Simulation summary

crystal & symmetry & case & theory & remark & result \\
\hline
Mo & Im$\bar{3}$m & interstitial B paired with Ti substituting for Mo, 108-site supercell & PBEsol on rescaled r2SCAN geometries & not checked against measurements; the interaction reaches far, so further shells and periodic images may matter; only an order of magnitude, with no vibrational entropy & log₁₀ K$_{pair}$ at 100 °C (dilute-limit equilibrium ratio of pair concentration to the product of isolated-solute concentrations, all per host atom) 2.0; log₁₀ K$_{pair}$ at 400 °C (dilute-limit equilibrium ratio of pair concentration to the product of isolated-solute concentrations, all per host atom) 1.6 \\
Co & Fm$\bar{3}$m & interstitial C paired with Ti substituting for Co, 108-site supercell & r2SCAN meta-GGA & not checked against measurements; r2SCAN overstates cobalt's moment; only an order of magnitude, with no vibrational entropy & log₁₀ K$_{pair}$ at 100 °C (dilute-limit equilibrium ratio of pair concentration to the product of isolated-solute concentrations, all per host atom) 4.9; log₁₀ K$_{pair}$ at 400 °C (dilute-limit equilibrium ratio of pair concentration to the product of isolated-solute concentrations, all per host atom) 3.1 \\
Al & Fm$\bar{3}$m & F-N complex (off-center substitutional F at the Al site, interstitial N), 108-site supercell & PBEsol on rescaled r2SCAN geometries & not checked against measurements; may include binding to the vacancy beside F; the interaction reaches far, so further shells and periodic images may matter; only an order of magnitude, with no vibrational entropy & log₁₀ K$_{pair}$ at 100 °C (dilute-limit equilibrium ratio of pair concentration to the product of isolated-solute concentrations, all per host atom) 4.6 \\
CuAl$_{2}$ & I4/mcm & interstitial O paired with W substituting for Al, θ phase structure, 96-site supercell & PBEsol on rescaled r2SCAN geometries & not checked against measurements; the interaction reaches far, so further shells and periodic images may matter; only an order of magnitude, with no vibrational entropy & log₁₀ K$_{pair}$ at 100 °C (dilute-limit equilibrium ratio of pair concentration to the product of isolated-solute concentrations, all per host atom) 3.0; log₁₀ K$_{pair}$ at 400 °C (dilute-limit equilibrium ratio of pair concentration to the product of isolated-solute concentrations, all per host atom) 2.0 \\
Ru & P63/mmc & C-O pair (interstitial C and interstitial O), 96-site supercell & r2SCAN meta-GGA & not checked against measurements; may not be converged with the cell's size; only an order of magnitude, with no vibrational entropy & log₁₀ K$_{pair}$ at 100 °C (dilute-limit equilibrium ratio of pair concentration to the product of isolated-solute concentrations, all per host atom) 1.1; log₁₀ K$_{pair}$ at 400 °C (dilute-limit equilibrium ratio of pair concentration to the product of isolated-solute concentrations, all per host atom) 0.9 \\